Computed values

PBEsol+SOC run on orthorhombic potassium palladium telluride (K2Pd3Te4) [Fmmm, #69], (001) surface, 13.5-Å-thick slab finished: ionization energy = 3.46 eV
rMS-RPBEl run on monoclinic As5Ga7P2 [Cm, #8], neutral Ga vacancy (V_Ga) (site 5 of 7), 28-atom supercell, elemental reference states (remark: doubtful: it includes the strain energy of another functional's geometry) finished: formation energy = 3.29 eV
SevenNet-l3i5 (machine-learned potential) run on trigonal Ni2AgAl3 intermetallic [P3m1, #156], neutral Ni vacancy (V_Ni) (6-fold site), 24-atom supercell, elemental reference states finished: formation energy = 1.13 eV
BLYP run on hexagonal La5CuBi3 intermetallic [P6_3/mcm, #193], Co atom occupying a Cu lattice site (Co_Cu), site fraction 1/4 (remark: doubtful) finished: density of states within about 0.4 eV of the Fermi level = 1.061 states/eV per atom, net spin moment of the cell = 0.025 μB
GGA-PBEsol run on rhombohedral yttrium gallium selenide (YGaSe2) [R-3m, #166], (11-20) surface, 4.0-Å-thick slab finished: surface energy = 0.54 J/m²
OFR2 run on hexagonal AsHfPZr [P6_3mc, #186] finished: density of states within about 0.4 eV of the Fermi level = 0.283 states/eV per atom
HSEsol run on orthorhombic dinickel silicide (Ni2Si) [Pmmn, #59], (010) surface, 5.6-Å-thick slab finished: work function = 5.00 eV; vs observed: Ni2Si (Pnma): work function = 4.94 eV
HSE12s run on trigonal hafnium zirconium tantalum sulfide (HfZrTaS6) [P312, #149], 2D sheet, layer count 2 finished: theoretical band gap = 0.00 eV
evGW0@r²SCAN run on trigonal rubidium scandium mercury fluoride (RbScHgF6) [P312, #149] finished: theoretical widest gap near the Fermi level = 7.509 eV, theoretical gap between filled and empty levels = 7.509 eV
PBEsol+DMFT run on MgMnSn [P4/nmm], Cd substituting for Mg, 1 in 8 finished: largest lasting moment of a d shell in the paramagnet = 3.468 μB, largest instantaneous moment of a d shell = 3.615 μB
HSE12s run on SbTeSe [C2/m] finished: theoretical band gap = 0.51 eV
HSEsol run on hexagonal Co3PtNi3 intermetallic [P6_3/m, #176], (0001) surface, 10.2-Å-thick slab finished: density of states within about 0.2 eV of the Fermi level = 0.259 states/eV per atom, spin polarisation near the Fermi level = -12.22 %, largest spin moment on one atom = 2.332 μB
DFT-LDA run on orthorhombic rubidium barium tantalum oxide (RbBa2TaO5) [Immm, #71], (010) surface, 12.9-Å-thick slab finished: ionization energy = 4.58 eV
GGA-PBEsol run on tetragonal magnesium aluminium oxide (MgAl2O4) [I4_1/amd, #141], Se atom occupying an Al lattice site (Se_Al), site fraction 1/8 finished: theoretical gap between filled and empty levels = 0.567 eV
HSE run on Ba2SrIn [P4/mmm], Sn substituting for In, 10% Sn finished: density of states within about 0.4 eV of the Fermi level = 0.821 states/eV per atom
rVV10 run on monoclinic AsAuO3 [C2/m, #12] (remark: doubtful: it includes the strain energy of another functional's geometry) finished: formation energy = -0.79 eV per atom